Computed values

BSe, sheet
functional: r2SCAN+rVV10
calculated smallest direct gap: 3.597 eV

NbS2H, nanosheet, 2L, parallel, top-layer S over bottom-layer H
functional: TASK
calculated smallest direct gap: 2.891 eV

magnesium gallium sulfide Mg2Ga2S5, nanosheet, 2L, θ = 0°, S aligned over a deeper S atom
functional: MS0
calculated smallest direct gap: 2.002 eV

scandium selenide Sc2Se3, nanosheet, 2L, parallel orientation, Se eclipsing Se
functional: r²SCAN
calculated smallest direct gap: 2.244 eV

SnAt2, nanosheet, 2L, parallel orientation, At eclipsing At
functional: sX-LDA
calculated smallest direct gap: 2.164 eV

InGaSSe2, sheet
functional: LDA
calculated smallest direct gap: 0.459 eV

nickel oxide NiO2, nanosheet, bilayer, one layer rotated by 180°, O directly above Ni
functional: HSE06+D3
calculated smallest direct gap: 3.028 eV
binding energy of the two layers: 0.254 J/m²

ordered Sn0.5Ge0.5Te, nanosheet
functional: HSE
calculated smallest direct gap: 1.429 eV

ZrSeHI, nanosheet, 2L, parallel, top-layer Se over bottom-layer Zr
functional: HSE06+D3
calculated smallest direct gap: 1.002 eV
binding energy of the two layers: 0.244 J/m²

LaFI2, nanosheet, bilayer, one layer rotated by 180°, I directly above La
functional: HSE06+D3
calculated smallest direct gap: 3.808 eV
binding energy of the two layers: 0.138 J/m²

tin mercury selenide SnHgSe2, nanosheet, 2L, parallel, top-layer Se over bottom-layer Sn
functional: r2SCAN+D3(BJ)
remark: doubtful: the gap is so narrow that the bands may be crossed or inverted
calculated smallest direct gap: 0.221 eV

VSe2H, sheet, two layers, parallel, Se over V
functional: HISS
calculated smallest direct gap: 2.837 eV